r²SCAN predicts that LiNi2Pd9Te2 (P4/mmm) (remark: the magnetic order is undecided) has a net moment of 0.1 μB/atom.

r2SCAN+rVV10 gives Rh2WO7 (P21/c) a density of 7.56 g/cm³, an energy above competing phases of 59 meV/atom, a cohesive energy of 5.47 eV/atom and a states at Fermi level of 0.26 per eV per atom.

r²SCAN gives YZr3O3N3 (I213) a bulk modulus of 198 GPa.

r²SCAN gives Bi2Ir2O7 (Fd-3m) a density of 11.01 g/cm³, an energy above competing phases of -9 meV/atom, a cohesive energy of 4.63 eV/atom and a states at Fermi level of 0.37 per eV per atom.